Computed values

SnCaO3 [Pnma] by r²SCAN => calculated least direct gap 3.37 eV, calculated band gap with spin-orbit coupling 3.25 eV [lab value: optical gap = 4.44 eV (perovskite)]
BiTlS2 [R-3m], S_{Tl} center by r2SCAN+rVV10 with HSE06 band edges (remark: further charges may be stable) => transition level above valence band (+1/0) 0.83 eV, transition level below conduction band (+1/0) 0.00 eV
Ru3TiBa4O12 [R-3m], (01-12) slab, BaO2-terminated, with O beneath, from the bulk band edges by HSE06 => electron affinity 3.71 eV
BeCu2SiS4 [I-42m], Be_{Si} center by DD-RSH-CAM (remark: further charges may be stable) => transition level above valence band (0/-1) 0.99 eV, transition level below conduction band (0/-1) 2.30 eV, transition level above valence band (-1/-2) 1.31 eV, transition level below conduction band (-1/-2) 1.98 eV
PtLi2H2 [Immm], neutral V_{Li} center, Li-rich by r²SCAN => defect formation energy 1.43 eV
cubic Lu2O3, (111) slab, terminated by 3 O, with 3 O and 3 O beneath by r²SCAN => outer atoms move out from slab middle (O) -0.06 Å
CuLaTeS [P21/c], (010) slab, S-terminated, with Cu beneath, from the bulk band edges by r²SCAN => ionization potential 5.16 eV
ordered Mg0.5Zn0.5O [Pmc21], (100) slab, MgO-terminated, with ZnO beneath, from the bulk band edges by r²SCAN => electron affinity 2.75 eV